Simulation summary

| Crystal | Space group | System | Method | Remark | Result |
|---|---|---|---|---|---|
| HfZrO4 | Pc | La on Hf's site next to Si on Hf's site, polar orthorhombic phase, Hf and Zr in alternate (001) planes, charge 0, spin 1/2, about C1 symmetry, nucleus: Zr with 7 O at 2.06 to 2.33 Å, 2.17 Å from the atom with the most spin | HSE06 | a lower, rearranged state exists; the isotropic part is numerically unsure by about 3 MHz; the isotropic part lacks core polarization | A(⁹¹Zr) principal value (smallest in magnitude) 2.43 MHz; intermediate-magnitude principal value of the ⁹¹Zr hyperfine tensor 3.07 MHz; largest-magnitude principal value of the ⁹¹Zr hyperfine tensor -5.70 MHz |
| reaction cyclo[C(CCH2)CCHCHCH]* → cyclo[CCCHCHCH]* + CH2C* on Co/Si-terminated CoSi2(110) | - | - | RPBE//rev-vdW-DF2 | not checked against measurements; the surface itself rearranges | reaction energy for separately adsorbed reactants and products 0.50 eV |
| gas-phase formation of TaBr3I2 and HBr from TaBr4I and HI by protonolysis | - | - | CCSD(T)//ωB97X-D3(BJ) | the same calculation in ωB97M-V missed its lab check on transition metals' reaction enthalpies | enthalpy change from reactants to products at 298 K 7.3 kJ mol⁻¹ |
| low-density amorphous InGaZnO4 (4.75 g/cm³) | - | O atom (neighbours Ga at 1.87 Å (which has 4 O), In at 2.07 Å (5 O), In at 2.24 Å (6 O); 1.81 Å from the defect) at an O vacancy (charge +2; the missing O was bonded to 2 In and 1 Ga; nearest metals Ga at 2.1 Å, In at 2.3 Å, In at 3.2 Å, In at 3.2 Å and Zn at 4.0 Å) | HSE06 ΔSCF on r2SCAN geometries | not checked against measurements; a learned potential made the glass; includes a lasting rearrangement of the glass; without the cell's charged background, about 0.2 eV higher per unit of positive charge | O 1s core-level binding energy shift relative to the O average in the defect-free film 0.42 eV |
| In-Ga-O in the amorphous phase (In:Ga at. ratio 1:5) | - | O atom (bonded to 3 Ga; 3.96 Å from the defect) at interstitial H (charge -1; as a hydroxyl; nearest metals Ga at 2.3 Å, Ga at 2.5 Å, Ga at 2.6 Å, Ga at 2.7 Å and Ga at 2.7 Å) | HSE06 on r2SCAN geometries | such values missed their lab check; a learned potential made the glass; metals trap two of the electrons, and in HSE06 such forms are almost never as stable as charge +1; includes a lasting rearrangement of the glass | C_Q(¹⁷O) 2.92 MHz |
| hydroxylated (101) face of α-cristobalite SiO2 with 4.9 OH nm⁻² present as single silanols | - | band of the O-H stretch of weakly hydrogen-bonded OH bonded to Si (the lower in wavenumber of 2 such; 2 modes per cell) at the reacting site before the step O-H* + SiMe3(OMe) → O-SiMe2(OMe)* + CH4, 1.6 nm² cell | PBEsol | not checked against measurements | infrared band strength per cell for out-of-plane polarisation 29 km/mol |
| NO/β-Si3N4(0001) with 6.0 OH and 6.0 NH per nm² | - | coverage 0.67 per nm², intact | r2SCAN+rVV10 | the surface is metastable, as it has a lower form | length of the shortest N-H···N H-bond, measured from the surface H atom to the acceptor 2.36 Å; largest change in N-O bond length on adsorption -0.002 Å |
| diamond cubic Si | - | Si-Bi pair (Si_i–Bi_Si), net spin 1 μB at charge 0 and 0 μB at charge -1 | HISS | it has rearranged away from the named sites; this method missed its lab check | ε(0/-1) − Ev 1.16 eV; Ec − ε(0/-1) 0.26 eV |
| WF6* dissociation to WF5* + F* on the (112) face of Si-terminated tetragonal WSi2 carrying 3.2 N(CH3)2 per nm² | - | 1.24 nm² cell | optB88-vdW//rev-vdW-DF2 | the same calculation in rev-vdW-DF2 missed its lab check on clean surfaces' barriers; the clean surface's value is doubtful; it binds differently on the clean surface | difference in gas-referenced transition-state energy between the covered and clean surfaces (covered − clean) 0.04 eV |
| a single Ta adatom on Ir(110) | - | - | PBEsol | the same calculation in r2SCAN+rVV10 missed its lab check on barriers | surface migration energy by the hopping mechanism, easiest direction 0.866 eV; activation energy for surface diffusion by hopping, second-lowest-barrier direction 2.186 eV; Ea (exchange mechanism, adatom with surface atom) 0.893 eV |
| dissociation of adsorbed HCOOH to adsorbed HCOO and H on Mo(321) with 1.8 preadsorbed acetylacetonate ligands per nm² | - | 1.67 nm² cell, acac: acetylacetonate | rev-vdW-DF2 | this method missed its lab check on clean surfaces' barriers; the layer has a lower arrangement that the search missed; the clean surface's cell may differ in width | difference in gas-referenced transition-state energy between the covered and clean surfaces (covered − clean) -0.14 eV |
| rutile SnO2 | - | In-Al pair (InSn–AlSn), charge -1, spin 1/2, about Cs symmetry, nucleus: Sn with 6 O at 2.05 to 2.07 Å, 4.83 Å from the atom with the most spin | HSE06 | the isotropic part lacks core polarization | principal ¹¹⁹Sn hyperfine coupling constant of smallest magnitude 11.3 MHz; principal ¹¹⁹Sn hyperfine coupling constant of intermediate magnitude 11.3 MHz; A(¹¹⁹Sn) principal value (largest in magnitude) 12.5 MHz |
| polar Pca2₁ HfO2 with anion-site C at 1.56% and charge-compensating O vacancies at 1.56% of the O sites | - | stress-free, Hf32CO62 cell, uniform polarization reversal with the polar and spacer layers swapping roles | r2SCAN | not checked against measurements; another path to the same state is lower | energy barrier for polarization reversal 68.3 meV per formula unit |
| α-Al2O3 | R-3c | Zn-C pair (ZnAl–CAl), charge +2, spin 1, about C1 symmetry, nucleus: O with 3 Al at 1.86 to 2.06 Å, 2.73 Å from the atom with the most spin | DD-PBE0 on HSE06 geometries | - | isotropic ¹⁷O HFCC -28.2 MHz; anisotropic ¹⁷O hyperfine coupling constant b (A∥ = a + 2b) -62.1 MHz; ¹⁷O quadrupolar coupling constant CQ -13.2 MHz; Voronoi spin population of the atom 0.801 electrons |
| Ga-Zn-O in the amorphous phase (Ga:Zn at. ratio 1:2) | - | O atom (neighbours Ga at 1.92 Å (which has 4 O), Zn at 1.99 Å (4 O), Zn at 2.00 Å (4 O), Zn at 2.01 Å (4 O)), defect-free, quenched sample 7 | r2SCAN | not checked against measurements; a learned potential made the glass | initial-state O 1s core-level shift (CLS) from the mean O binding energy in the defect-free film 0.17 eV |
| HfC | Fm-3m | in tension along [111], other stresses relaxed | r2SCAN | - | lateral strain ε_lat parallel to [1-10] at 1% axial extension -0.2 %; lateral strain ε_lat parallel to [1-10] at 2.5% axial extension -0.5 %; lateral strain ε_lat parallel to [1-10] at 5% axial extension -0.9 %; lateral strain ε_lat parallel to [1-10] at 7.5% axial extension -1.2 %; lateral strain ε_lat parallel to [1-10] at 10% axial extension -1.5 %; lateral strain ε_lat parallel to [1-10] at 12.5% axial extension -1.8 % |